Calculated properties

According to GGA-PBEsol, InGaS3 in C2/m (remark: doubtful: the gap is so narrow that the bands may be inverted) has a hole effective mass mh* harmonically averaged over directions of 0.166 m_0. According to GGA-PBEsol, tetragonal Cd2ZnS3 in I-4m2, No. 119 (uniaxial strain ∥ [100]: +3%) has a hole effective mass mh* harmonically averaged over directions of 0.316 m_0, a strain energy of 3.546 meV per atom and a uniaxial stress (tension positive) of 1.755 GPa.